Simulation summary

Formula; System; Theory; Remark; Solution energy (taking up β-Ga2O3 and giving off rutile TiO2) [eV per Ga]; Vacuum-level step change abs(ΔE_vac(doped) − ΔE_vac(undoped)) [eV]
freestanding anatase (I41/amd) TiO2 (101) slab with 6 cation layers; 2×1 cell, bare, doped with 2 Ga for Ti and 1 O vacancy per 39 Å² cell, dopants in the middle layers; r²SCAN+rVV10; not checked against measurements; 0.977; 0.05